Calculated properties

At the HISS + transition-state theory with a kT/h prefactor level, an O vacancy near the interface of Al2SiO5 on GaN(0001) (0.8 Å into the amorphous Al2SiO5 from interface 1, the Ga face, (0001), of GaN against Al2SiO5, total charge +1, reaction: H in the O vacancy → the vacancy + H on a nearby anion) (remark: one path at one site in one model; the products have a lower arrangement; not checked against measurements) shows a log10 of the zero-point-corrected reverse rate per second (at 125 °C) of -2.4 and a log10 of the zero-point-corrected reverse rate per second (at 400 °C) of 4.1.

According to HSE06 + transition-state theory with a kT/h prefactor, a Si dangling bond (backed by two Si and one Ge, a model of the Pb1 centre) near the interface of SiO2 on Si0.75Ge0.25(001) strained to Si (1.0 Å into the Si0.75Ge0.25 from interface 1, total charge +1, reaction: Si-H → bare Si + H in a nearby bond) (remark: one path at one site in one model; this method missed its lab check) has a log10 of the zero-point-corrected reverse rate per second (at 125 °C) of 6.3 and a log10 of the zero-point-corrected reverse rate per second (at 400 °C) of 9.3.

According to HISS + transition-state theory with a kT/h prefactor, an In dangling bond (backed by two P and one O) near the interface of HfO2 on In-terminated InP(001) (0.9 Å into the InP from interface 2, the lower cation-terminated (001) face of InP against HfO2, total charge +1, reaction: In-H + H on an anion → bare In + H2) (remark: one path at one site in one model; not checked against measurements) has a log10 of the zero-point-corrected reverse rate per second (at 125 °C) of 3.1 and a log10 of the zero-point-corrected reverse rate per second (at 400 °C) of 7.3.

At the HISS + transition-state theory with a kT/h prefactor level, a Si3≡C• dangling bond near the Al2O3/4H-SiC(0001) interface (0.9 Å into the 4H-SiC from interface 2, the C face, (000-1), of 4H-SiC against Al2O3, total charge 0, reaction: C• + H2 → C-H + H) (remark: one path at one site in one model; the released atom ends up bonded, not free; the products have a lower arrangement; the same calculation in HSE06 missed its lab check) shows a log10 of the zero-point-corrected reverse rate per second (at 125 °C) of 9.6 and a log10 of the zero-point-corrected reverse rate per second (at 400 °C) of 11.2.

According to r²SCAN+rVV10 + transition-state theory with a kT/h prefactor, a Si dangling bond (backed by three Si, a model of the Pb1 centre) near the interface of Si(001) surface covered with SiO2 (0.6 Å into the Si from interface 2, total charge 0, reaction: Si-H + H2O → Si-OH + H2) (remark: one path at one site in one model; the products have a lower arrangement; not checked against measurements) has a log10 of the zero-point-corrected reverse rate per second (at 125 °C) of -5.8 and a log10 of the zero-point-corrected reverse rate per second (at 400 °C) of 2.1.

At the HSE06 + transition-state theory with a kT/h prefactor level, a regular O atom near the interface of amorphous Al2O3 on amorphous InGaZn4O7 (1.9 Å into the amorphous Al2O3 from interface 1, total charge +1, reaction: O-H → H on another O, sought towards the channel's middle) (remark: one path at one site in one model; the products have a lower arrangement; not checked against measurements) shows a log10 of the zero-point-corrected reverse rate per second (at 125 °C) of 5.8 and a log10 of the zero-point-corrected reverse rate per second (at 400 °C) of 8.9.

According to HISS + transition-state theory with a kT/h prefactor, oxygen vacancy (V_O) in the vicinity of the Si4O5N2/Si(001) interface (0.3 Å into the amorphous Si4O5N2 from interface 1, total charge 0, reaction: Si-Si + HF → Si-F + H-Si) (remark: one path at one site in one model; not checked against measurements) has a log10 of the zero-point-corrected reverse rate per second (at 125 °C) of -25.0 and a log10 of the zero-point-corrected reverse rate per second (at 400 °C) of -9.3.

At the r²SCAN+rVV10 + transition-state theory with a kT/h prefactor level, a Ga dangling bond (backed by three N) near the interface of Al2O3 on Al0.25Ga0.75N(0001) (0.9 Å into the Al0.25Ga0.75N from interface 1, the Ga face, (0001), of Al0.25Ga0.75N against Al2O3, total charge 0, reaction: Ga-H + H2O → Ga-OH + H2) (remark: one path at one site in one model; the products have a lower arrangement; not checked against measurements) shows a log10 of the zero-point-corrected reverse rate per second (at 125 °C) of 3.7 and a log10 of the zero-point-corrected reverse rate per second (at 400 °C) of 7.7.